non-crystalline InGaZnO₄ formed by cooling at 270 kelvin per picosecond, Zn atom (bonded to 4 O; 3.80 Å from the defect) at interstitial H (charge -1; as H on metal; nearest metals In at 1.8 Å, Zn at 2.1 Å, In at 2.8 Å, Ga at 3.1 Å and Zn at 3.3 Å) by r²SCAN (remark: not checked against measurements; a learned potential made the glass; usually not the lowest form at this charge; includes a lasting rearrangement of the glass; without the cell's charged background, about 0.2 eV higher per unit of positive charge; with the core hole its sign may differ) → initial-state zinc 1s core-electron binding energy minus its mean value in the film without defects -0.27 eV, initial-state Zn 1s core-level shift (CLS) from the same atom's binding energy in the pristine structure -0.05 eV